Sc2CoSi2 (space group P4/mbm), (100) surface, 12.2 Å film | r2SCAN+rVV10 | vacuum work function: 3.57 eV
Pd7Cu5 intermetallic, (100) thin film, about 7 Å thick ({10-10} on the underlying hexagonal axes) | DFT-HSE06 | vacuum work function: 4.81 eV
Pd2CuAl3 (space group P-3m1), (11-20) surface, 4.3 Å film | DFT-r2SCAN | vacuum work function: 4.76 eV
Ta2WAl intermetallic (space group P4/mmm, no. 123), (110) facet, 9.4 Å film | vdW-DF3-opt2 | vacuum work function: 5.07 eV
Co3PtNi2 intermetallic, (001) thin film, about 10 Å thick, with Ru for the outermost Co | rev-vdW-DF2 | vacuum work function: 5.16 eV
Mg2LaPd intermetallic (space group Cmcm, no. 63), (010) facet, 10.4 Å film | DFT-PBEsol | vacuum work function: 2.87 eV
TiIr2RhAl4 intermetallic (space group R-3m, no. 166), (11-20) facet, 10.7 Å film | BEEF-vdW (remark: not the ground state) | vacuum work function: 4.76 eV
Pd4Au4Ag intermetallic, (100) thin film, about 8 Å thick (on the ordered crystal's own axes) | DFT (LDA) | vacuum work function: 5.50 eV
MoReS2Te2 (space group Imm2), (110) surface, 15.0 Å film | DFT-PBEsol | vacuum work function: 4.76 eV
Sc3MnNi2 (space group P4/mmm), (110) surface, 6.6 Å film | DFT-HSE06 | vacuum work function: 3.65 eV
Ti2NbCN2(110) slab (space group I4/mmm, no. 139), 8.6 Å film | r2SCAN-L | vacuum work function: 3.07 eV
Hf4Fe intermetallic, (100) thin film, about 12 Å thick, with Sc for the outermost Hf | DFT-PBEsol | vacuum work function: 3.37 eV